r2SCAN run on amorphous InGaZnO_x (In/Ga/Zn molar ratio 1/4/1), Ga atom (bonded to 4 O; 2.96 Å from the defect) at an O vacancy (charge 0; the missing O was bonded to 1 In and 2 Ga; nearest metals Ga at 1.6 Å, Ga at 1.7 Å, In at 2.0 Å, Ga at 3.0 Å and Ga at 3.3 Å) (remark: not checked against measurements; a learned potential made the glass; with the core hole its sign may differ) finished: ΔEB(Ga 1s, initial state) with respect to the pristine-film Ga average = 0.08 eV, ΔEB(Ga 1s, initial state) with respect to the same site in the defect-free cell = -0.07 eV
r2SCAN run on amorphous InGaZnO₄, Ga atom (bonded to 4 O; 3.50 Å from the defect) at interstitial H (charge -1; as H on metal; nearest metals Ga at 1.6 Å, In at 2.1 Å, In at 2.7 Å, Zn at 3.3 Å and In at 3.4 Å) (remark: not checked against measurements; a learned potential made the glass; usually not the lowest form at this charge; without the cell's charged background, about 0.2 eV higher per unit of positive charge; with the core hole its sign may differ) finished: ΔEB(Ga 1s, initial state) with respect to the pristine-film Ga average = 0.03 eV, ΔEB(Ga 1s, initial state) with respect to the same site in the defect-free cell = -0.84 eV
r2SCAN run on amorphous In-Ga-Zn oxide (In:Ga:Zn = 1:3:2), Ga atom (bonded to 5 O; 3.63 Å from the defect) at an O vacancy holding one H (charge -1; as H on metal; the missing O was bonded to 1 In, 1 Ga and 1 Zn; nearest metals Zn at 1.5 Å, Ga at 1.6 Å, In at 2.4 Å, Ga at 3.1 Å and Zn at 3.3 Å) (remark: not checked against measurements; a learned potential made the glass; the structure isn't a minimum in HSE06; metals trap two of the electrons, and in HSE06 such forms are almost never as stable as charge +1; without the cell's charged background, about 0.2 eV higher per unit of positive charge; with the core hole its sign may differ) finished: ΔEB(Ga 1s, initial state) with respect to the pristine-film Ga average = 0.00 eV, ΔEB(Ga 1s, initial state) with respect to the same site in the defect-free cell = 0.04 eV
r2SCAN run on amorphous In-Ga-Zn oxide (In:Ga:Zn = 3:2:1), Ga atom (bonded to 4 O; 3.75 Å from the defect) at an O vacancy holding two H (charge +2; as one H on metal and a hydroxyl; the missing O was bonded to 2 In and 1 Zn; nearest metals In at 1.9 Å, Zn at 2.3 Å, In at 2.6 Å, Ga at 2.9 Å and Ga at 3.3 Å) (remark: not checked against measurements; a learned potential made the glass; without the cell's charged background, about 0.2 eV higher per unit of positive charge; with the core hole its sign may differ) finished: ΔEB(Ga 1s, initial state) with respect to the pristine-film Ga average = 0.01 eV, ΔEB(Ga 1s, initial state) with respect to the same site in the defect-free cell = 0.03 eV
r2SCAN run on amorphous Ga₂O₃, Ga atom (bonded to 5 O; 3.75 Å from the defect) at interstitial H (charge +1; as a hydroxyl; nearest metals Ga at 2.4 Å, Ga at 2.5 Å, Ga at 2.7 Å, Ga at 3.1 Å and Ga at 3.3 Å) (remark: not checked against measurements; a learned potential made the glass; includes a lasting rearrangement of the glass; without the cell's charged background, about 0.2 eV higher per unit of positive charge; with the core hole its sign may differ) finished: ΔEB(Ga 1s, initial state) with respect to the pristine-film Ga average = -0.55 eV, ΔEB(Ga 1s, initial state) with respect to the same site in the defect-free cell = -0.08 eV
r2SCAN run on amorphous Ga-Zn oxide (Ga:Zn = 5:1), Ga atom (bonded to 4 O; to 5 O without the defect; 2.37 Å from the defect) at an O vacancy (charge +2; the missing O was bonded to 4 Ga; nearest metals Ga at 1.9 Å, Ga at 2.1 Å, Ga at 2.2 Å, Ga at 2.4 Å and Ga at 3.6 Å) (remark: not checked against measurements; a learned potential made the glass; without the cell's charged background, about 0.2 eV higher per unit of positive charge; with the core hole its sign may differ) finished: ΔEB(Ga 1s, initial state) with respect to the pristine-film Ga average = 0.49 eV, ΔEB(Ga 1s, initial state) with respect to the same site in the defect-free cell = 0.30 eV
r2SCAN run on amorphous InGaZnO_x (In/Ga/Zn molar ratio 3/1/2), Ga atom (bonded to 4 O; 3.58 Å from the defect) at an O vacancy (charge +2; the missing O was bonded to 1 In and 2 Zn; nearest metals Zn at 2.2 Å, In at 2.6 Å, Zn at 2.9 Å, Zn at 3.2 Å and In at 3.2 Å) (remark: not checked against measurements; a learned potential made the glass; without the cell's charged background, about 0.2 eV higher per unit of positive charge; with the core hole its sign may differ) finished: ΔEB(Ga 1s, initial state) with respect to the pristine-film Ga average = 0.52 eV, ΔEB(Ga 1s, initial state) with respect to the same site in the defect-free cell = 0.11 eV
r2SCAN run on amorphous In-Ga-Zn oxide (In:Ga:Zn = 1:2:1), Ga atom (bonded to 5 O; 2.45 Å from the defect) at interstitial H (charge -1; as a hydroxyl; nearest metals Zn at 2.3 Å, Ga at 2.4 Å, Zn at 2.9 Å, In at 2.9 Å and Ga at 3.0 Å) (remark: not checked against measurements; a learned potential made the glass; metals trap two of the electrons, and in HSE06 such forms are almost never as stable as charge +1; includes a lasting rearrangement of the glass; without the cell's charged background, about 0.2 eV higher per unit of positive charge; with the core hole its sign may differ) finished: ΔEB(Ga 1s, initial state) with respect to the pristine-film Ga average = -0.28 eV, ΔEB(Ga 1s, initial state) with respect to the same site in the defect-free cell = 0.02 eV